First-principles data

1. BaCaSn2O6 (P4/mmm): rigid-ion Morse (force field) second-order elastic constant C44 82.63 GPa
2. Hf5NbC2N4 (P-3m1): MACE-MPA-0 (machine-learned potential) second-order elastic constant C44 168.7 GPa
3. Y6ZnInC2 (P4/mmm): MACE-MPA-0 (machine-learned potential) second-order elastic constant C44 50.09 GPa
4. ordered HgS0.5Se0.5 (P3m1): Stillinger-Weber (force field) second-order elastic constant C44 19.15 GPa, polycrystalline Poisson's ratio ν (Hill average) 0.340, longitudinal wave velocity of the polycrystalline aggregate 3.313 km/s, transverse acoustic velocity vT in polycrystalline form 1.631 km/s, θD from elastic constants 182.7 K
5. Ir2NiSi6 (P-3m1): PET-OMat-S (machine-learned potential) second-order elastic constant C44 39.03 GPa
6. Al3PAsSb (P3m1): PET-MAD-S 1.6 (machine-learned potential) second-order elastic constant C44 33.37 GPa
7. ZrSiC2 (R3m): PET-OMat-S (machine-learned potential) second-order elastic constant C44 22.81 GPa, polycrystalline Poisson's ratio ν (Hill average) 0.341, longitudinal wave velocity of the polycrystalline aggregate 7.162 km/s, transverse acoustic velocity vT in polycrystalline form 3.518 km/s, θD from elastic constants 493.4 K
8. 6R-CaGe2 (R-3m): DFT (LDA) second-order elastic constant C44 44.73 GPa, polycrystalline Poisson's ratio ν (Hill average) 0.229, longitudinal wave velocity of the polycrystalline aggregate 4.829 km/s, transverse acoustic velocity vT in polycrystalline form 2.863 km/s, θD from elastic constants 335.6 K
9. ordered HgSe0.25Te0.75 (I-42m): PET-MAD-S 1.6 (machine-learned potential) second-order elastic constant C44 19.55 GPa, polycrystalline Poisson's ratio ν (Hill average) 0.365, longitudinal wave velocity of the polycrystalline aggregate 2.692 km/s, transverse acoustic velocity vT in polycrystalline form 1.240 km/s, θD from elastic constants 128.3 K
10. AgCu11Al4 (P-4m2): PET-OMAD-S (machine-learned potential) second-order elastic constant C44 82.62 GPa
11. Tl2Al2SO3 (R-3m): SevenNet-0 (machine-learned potential) second-order elastic constant C44 14.61 GPa, polycrystalline Poisson's ratio ν (Hill average) 0.349, longitudinal wave velocity of the polycrystalline aggregate 4.213 km/s, transverse acoustic velocity vT in polycrystalline form 2.030 km/s, θD from elastic constants 250.3 K
12. wurtzite CdO (P63mc): MACE-MPA-0+D3(BJ) (machine-learned potential) second-order elastic constant C44 17.54 GPa, polycrystalline Poisson's ratio ν (Hill average) 0.423, longitudinal wave velocity of the polycrystalline aggregate 4.274 km/s, transverse acoustic velocity vT in polycrystalline form 1.560 km/s, θD from elastic constants 206.6 K; vs experimental value: CdO (Fm-3m): Debye temperature = 450 K
13. Cu4In3GaO8 (P-3m1): MACE-MPA-0 (machine-learned potential) second-order elastic constant C44 18.96 GPa
14. L12 TaCo3 (Pm-3m): DFT-PBE second-order elastic constant C44 174.6 GPa, polycrystalline Poisson's ratio ν (Hill average) 0.265, longitudinal wave velocity of the polycrystalline aggregate 5.904 km/s, transverse acoustic velocity vT in polycrystalline form 3.339 km/s, θD from elastic constants 483.1 K
15. wurtzite GaBi (P6_3mc): DFT-PBEsol second-order elastic constant C44 17.58 GPa, polycrystalline Poisson's ratio ν (Hill average) 0.281, longitudinal wave velocity of the polycrystalline aggregate 3.113 km/s, transverse acoustic velocity vT in polycrystalline form 1.716 km/s, θD from elastic constants 180.1 K
16. ordered Si0.5Sn0.5 (P6_3mc): PET-OMat-S (machine-learned potential) second-order elastic constant C44 29.95 GPa, polycrystalline Poisson's ratio ν (Hill average) 0.230, empirically predicted hardness HV 5.243 GPa, longitudinal wave velocity of the polycrystalline aggregate 4.769 km/s, transverse acoustic velocity vT in polycrystalline form 2.824 km/s, θD from elastic constants 306.7 K
17. YScInN3 (P3m1): PET-OMat-S (machine-learned potential) second-order elastic constant C44 75.20 GPa, polycrystalline Poisson's ratio ν (Hill average) 0.262, longitudinal wave velocity of the polycrystalline aggregate 6.797 km/s, transverse acoustic velocity vT in polycrystalline form 3.858 km/s, θD from elastic constants 542.0 K
18. InGa4N5 (R3m): SevenNet-0 (machine-learned potential) second-order elastic constant C44 63.52 GPa, polycrystalline Poisson's ratio ν (Hill average) 0.305, empirically predicted hardness HV 11.10 GPa, longitudinal wave velocity of the polycrystalline aggregate 6.540 km/s, transverse acoustic velocity vT in polycrystalline form 3.462 km/s, θD from elastic constants 495.7 K
19. InGa5P5Sb (P3m1): MACE-MPA-0 (machine-learned potential) second-order elastic constant C44 30.55 GPa, polycrystalline Poisson's ratio ν (Hill average) 0.286, empirically predicted hardness HV 5.025 GPa, longitudinal wave velocity of the polycrystalline aggregate 5.033 km/s, transverse acoustic velocity vT in polycrystalline form 2.754 km/s, θD from elastic constants 319.9 K
20. InGa3Al2N6 (P3m1): PET-OMAD-S (machine-learned potential) second-order elastic constant C44 75.57 GPa
21. CuAu-ordered In0.5Ga0.5Sb: DFT-PBEsol (remark: doubtful) second-order elastic constant C44 29.94 GPa, polycrystalline Poisson's ratio ν (Hill average) 0.309, empirically predicted hardness HV 3.080 GPa, longitudinal wave velocity of the polycrystalline aggregate 3.623 km/s, transverse acoustic velocity vT in polycrystalline form 1.904 km/s, θD from elastic constants 200.5 K
22. CoNi2Cu2 (I4/mmm): MACE-MPA-0 (machine-learned potential) second-order elastic constant C44 109.4 GPa, polycrystalline Poisson's ratio ν (Hill average) 0.306, longitudinal wave velocity of the polycrystalline aggregate 5.502 km/s, transverse acoustic velocity vT in polycrystalline form 2.906 km/s, θD from elastic constants 430.0 K
23. MgCdZnTe3 (P3m1): SevenNet-l3i5 (machine-learned potential) second-order elastic constant C44 12.04 GPa, polycrystalline Poisson's ratio ν (Hill average) 0.330, longitudinal wave velocity of the polycrystalline aggregate 3.364 km/s, transverse acoustic velocity vT in polycrystalline form 1.694 km/s, θD from elastic constants 175.5 K
24. Sn4HfGe3 (P3m1): SevenNet-l3i5 (machine-learned potential) second-order elastic constant C44 5.14 GPa